Calculations on monoclinic Sc₅ZrN₄(112̄) in C2/m with r2SCAN+rVV10 yield an E_vac − E_F of 2.70 eV.
With DFT (r2SCAN), we obtain for triclinic Tm₇Ta₈MnC₁₆ in P1̄ a volume per atom of 12.5 Å³ per atom.
Calculations on SrCaSi in Pnma with QSGW with the vertex yield a vertex-corrected QSGW band gap of 0.95 eV and a lowest direct QP bandgap (QSGW incl. vertex correction) of 0.97 eV.
Calculations on the (110) surface of HfNb2Mo in Fm-3m (slab: large) with RPBE yield a hydrogen adsorption energy calculated with the RPBE functional of -0.81 eV.
With RPBE, we obtain for tetragonal CuAuSn(110) in I4/mmm (slab: large) a hydrogen adsorption energy calculated with the RPBE functional of -0.01 eV, an oxygen adsorption energy calculated with the RPBE functional of 0.74 eV and a ΔE_H* − ΔE_O* (RPBE) of -0.75 eV.
Calculations on Si3As4 in Cm (no spin) with DFT (r2SCAN) yield a volume per atom of 21.6 Å³ per atom.
Calculations on orthorhombic Sc₄BSe₃ in Cmmm with r2SCAN+rVV10 yield a formation energy per atom of -1.59 eV per atom.
Calculations on Li8BiSb2 in Immm with r2SCAN+rVV10 yield a modulus of rigidity of 20 GPa and an elastic modulus of 49 GPa.
With DFT (r2SCAN), we obtain for orthorhombic Sc₃IrO₇ in C222₁ a calculated density of 5.89 g/cm^3, an E_compound − E_competing phases of 62 meV/atom and a cohesive energy per atom of 6.38 eV per atom.
With r2SCAN+rVV10, we obtain for In4SnSe8 in R3m a calculated bandgap of 0.11 eV.
Calculations on hexagonal Ta₂BS in P6₃/mmc with r2SCAN+rVV10 yield an equilibrium crystal shape (ECS) elongation of 1, a degree of flatness of the equilibrium particle shape of 1.47, a percentage of total facet area from the dominant form in the equilibrium morphology of 38 %, a ⟨γ⟩_Wulff of 2.172 J/m², a 5 nm particle formation energy of -0.720 eV per atom and a particle sphericity from the Wulff construction of 0.91.
Calculations on orthorhombic CaSbF₅(110) in Cmcm with r2SCAN+rVV10 yield an ionization potential (IP) of 7.58 eV.